Computed values

r2SCAN predicts that the O_F–O_F center in fluorite calcium fluoride (charge +2, Cs but nearly C2v symmetry, local vibrational mode: the only one, mainly a stretch of O-O) has a Δω_harm (¹⁶O → ¹⁸O at both defect O atoms) of -87.1 cm-1.
r2SCAN gives the Si_As–Sn_Ga center in zinc-blende gallium arsenide [F-43m] (charge 0, C3v symmetry, local vibrational mode: the 2nd highest of 2, mainly a stretch of Sn-Si) a harmonic vibrational frequency shift on substituting ³⁰Si for the defect's ²⁸Si of -10.3 cm-1.
r2SCAN predicts that the B_Ge–P_Ge center in zinc-blende Si0.5Ge0.5 (an ordered alloy, charge 0, Cs symmetry, local vibrational mode: the 3rd highest of 10) has a ¹¹B→¹⁰B isotope shift of the harmonic frequency for the defect's B atom of 22.4 cm-1 and an isotopic shift Δν in the harmonic approximation (³⁰Si relative to ²⁸Si at a site 2.12 Å from the B of the defect) of -2.0 cm-1.
r2SCAN predicts that Si on In's site next to interstitial O in bixbyite In2O3 [Ia-3] (charge +1, C1 symmetry, local vibrational mode: the 5th highest of 5 found about its light atoms) (remark: its lab check passed, but had no case like this; may lie within the host's longitudinal optical band) has a harmonic vibrational frequency shift on substituting ³⁰Si for the defect's ²⁸Si of -0.8 cm-1 and a harmonic wavenumber shift Δν on substituting ¹⁸O for ¹⁶O at the defect's oxygen site of -3.1 cm-1.
r2SCAN predicts that N on O's site next to interstitial H in rutile GeO2 [P42/mnm] (charge +1, Cs symmetry, local vibrational mode: the 2nd highest of 3, a bend or wag of H across its bond to O) has a change in harmonic wavenumber upon deuteration at the defect's H site of -349.7 cm-1, a harmonic H/D frequency ratio with the defect's H replaced by D of 1.376 and a change in harmonic vibrational frequency on ¹⁸O labelling of one ¹⁶O lying 0.99 Å from the H of the defect of -1.6 cm-1.
r2SCAN gives the C_P–Si_In center in zinc-blende indium phosphide [F-43m] (charge 0, C3v symmetry, local vibrational mode: the 6th highest of 6 found about its light atoms, 2-fold degenerate, in a phonon gap) (remark: its lab check passed, but had no case like this; further local modes may be missing) a harmonic vibrational frequency shift on substituting ³⁰Si for the defect's ²⁸Si of -2.2 cm-1.
r2SCAN gives the Mg_Zr–N_O center in baddeleyite (zirconia) (charge +2, at a 3-fold site of O, C1 symmetry, local vibrational mode: the 2nd highest of 2, an asymmetric O-N-O stretch) (remark: its lab check passed, but had no case like this) a change in harmonic vibrational frequency on ¹⁵N labelling of the ¹⁴N atom of the defect of -16.3 cm-1 and a change in harmonic vibrational frequency on ¹⁸O labelling of one ¹⁶O lying 1.37 Å from the N of the defect of -16.5 cm-1.
r2SCAN gives the N_S–V_S center in 2H-tungsten disulfide [P63/mmc] (2H polytype, at the measured lattice, charge -1, C1 symmetry, local vibrational mode: the 2nd highest of 4) a change in harmonic vibrational frequency on ¹⁵N labelling of the ¹⁴N atom of the defect of -19.5 cm-1.
r2SCAN predicts that the B_Ga–F_i center in wurtzite gallium nitride (charge -1, C3v symmetry, local vibrational mode: the 5th highest of 7, 2-fold degenerate) (remark: may lie within the host's longitudinal optical band) has a ¹¹B→¹⁰B isotope shift of the harmonic frequency for the defect's B atom of 16.0 cm-1.
r2SCAN predicts that the C_Al–Mg_Al center in alpha-alumina [R-3c] (charge -1, C1 symmetry, local vibrational mode: the 2nd highest of 2) (remark: its lab check passed, but had no case like this) has a ¹²C→¹³C isotope shift of the harmonic frequency for the defect's C atom of -27.2 cm-1.
r2SCAN gives Al on Zn's site next to Mg on Zn's site in wurtzite ZnO [P63mc] (charge +1, Cs symmetry, local vibrational mode: the 7th highest of 9, in a phonon gap) (remark: its lab check passed, but had no case like this) a change in harmonic vibrational wavenumber when magnesium-26 replaces magnesium-24 in the defect center of -3.7 cm-1.
r2SCAN gives the Mo_W–H_i center in 2H-tungsten diselenide (2H polytype, at the measured lattice, charge +1, Cs symmetry, local vibrational mode: the 3rd highest of 3 found about its light atoms) a change in harmonic wavenumber upon deuteration at the defect's H site of -229.7 cm-1 and a harmonic H/D frequency ratio with the defect's H replaced by D of 1.408.
r2SCAN gives N on P's site next to Zn on Ga's site in zinc-blende GaP [F-43m] (charge -1, C3v symmetry, local vibrational mode: the highest of 2, 2-fold degenerate) a change in harmonic vibrational frequency on ¹⁵N labelling of the ¹⁴N atom of the defect of -16.3 cm-1.
r2SCAN gives the B_Ge–Li_i center in diamond-cubic germanium (at the measured lattice, charge 0, C3v symmetry, local vibrational mode: the highest of 4, mainly a stretch of Ge-B) (remark: may depend on the cell's size and k-points) an isotope shift Δω of the harmonic mode frequency for the ⁶Li defect relative to the ⁷Li defect of 2.3 cm-1 and a ¹¹B→¹⁰B isotope shift of the harmonic frequency for the defect's B atom of 25.3 cm-1.
r2SCAN gives the Al_La–H_i center in hexagonal lanthanum oxide (charge +1, C1 but nearly Cs symmetry, local vibrational mode: the highest of 7, mainly a stretch of O-H) a change in harmonic wavenumber upon deuteration at the defect's H site of -974.9 cm-1, a harmonic H/D frequency ratio with the defect's H replaced by D of 1.374 and a change in harmonic vibrational frequency on ¹⁸O labelling of one ¹⁶O lying 0.97 Å from the H of the defect of -11.5 cm-1.
r2SCAN gives the Li_Al–Si_Al center in wurtzite aluminum nitride (charge -1, C1 symmetry, local vibrational mode: the only one, mainly a stretch of N-Si) (remark: may lie within the host's longitudinal optical band) a harmonic vibrational frequency shift on substituting ³⁰Si for the defect's ²⁸Si of -5.9 cm-1 and an isotopic shift in harmonic frequency on replacing ¹⁴N with ¹⁵N at a site 1.71 Å from the defect's Si of -17.9 cm-1.
r2SCAN predicts that the C_As–O_As center in B3 aluminum arsenide (charge 0, Cs symmetry, local vibrational mode: the 4th highest of 12 found about its light atoms) (remark: further local modes may be missing) has a harmonic wavenumber shift Δν on substituting ¹⁸O for ¹⁶O at the defect's oxygen site of -19.2 cm-1.
r2SCAN gives C on Si's site next to P on Si's site in 3C-SiC [F-43m] (3C polytype, charge +1, Cs symmetry, local vibrational mode: the 5th highest of 6, mostly of atoms other than the defect's C and P, in a phonon gap) (remark: its lab check passed, but had no case like this) a ¹²C→¹³C isotope shift of the harmonic frequency for the defect's C atom of -2.2 cm-1 and a harmonic frequency shift on substituting ¹³C for ¹²C at a neighbouring site 1.67 Å from the defect C atom of -9.4 cm-1.
r2SCAN gives the Si_Y–V_O center in cubic yttrium oxide (charge +3, C1 symmetry, local vibrational mode: the 3rd highest of 4, mainly a stretch of O-Si) (remark: its lab check passed, but had no case like this) a harmonic vibrational frequency shift on substituting ³⁰Si for the defect's ²⁸Si of -6.6 cm-1 and a change in harmonic vibrational frequency on ¹⁸O labelling of one ¹⁶O lying 1.69 Å from the Si of the defect of -30.3 cm-1.